a 4-layer WS2 slab with stacking order AbA BcB CaC AbA (bottom-up stacking notation, uppercase anions) was studied in optB86b-vdW (remark: not checked against measurements; this method probably binds layers somewhat too strongly), where its binding energy per interface between layers equals 25.06 meV/Å².

Within rev-vdW-DF2, a bilayer of boron phosphide on MoSSe (Se-Mo-S from the bottom) sliding from AbA Bc to AbA Ca stacking (stacking written from the bottom layer up, anion sites capitalized, lattice mismatch fully accommodated by strain) (remark: not checked against measurements; sensitive to the choice of valence shells) is found to have an interlayer binding energy (in AbA Bc stacking) of 22.70 meV/Å².

Within LDA, MoSSe bilayer on the AbA BcB-to-AbA CaC sliding path, upper layer Se-Mo-S and lower layer S-Mo-Se (bottom to top) (biaxial strain of -2%, stacking sequence read from the bottom up, capital letters denote anions) (remark: not checked against measurements; the LDA lacks long-range dispersion) is found to have an interlayer cohesive energy of 11.96 meV/Å².

Within LDA, an antiparallel bilayer of GaSe-type AlSe sliding from AbbA BaaB to AbbA CbbC stacking (bottom-up stacking notation, uppercase anions) (remark: not checked against measurements; the LDA lacks long-range dispersion) is found to have an interlayer binding energy (in AbbA BaaB stacking) of 8.23 meV/Å².